PBEsol predicts that zinc-blende ZnS in F-43m has a calculated Eg of 2.09 eV. As measured, ZnS (F-43m) has a band gap of 3.7 eV (zincblende, 300 K).
PBEsol gives rhombohedral ZnCaAsH in R-3m, no. 166 (in the unit cell of CaZnPH) a mean nearest-neighbour distance of 2.104 angstrom and a ⟨dNN⟩ (As site, 3-fold coordination) of 2.415 angstrom.
PBEsol gives tetragonal Ti2Ge in I4/mmm, no. 139 a resistivity ρ at 300 K of 45.8 uOhm cm.
mBEEF predicts that GaCu3 in Pm-3m has a N(E) within ~0.2 eV of EF of 0.278 states/eV per atom and an average Fermi velocity of 11.38 10⁵ m/s.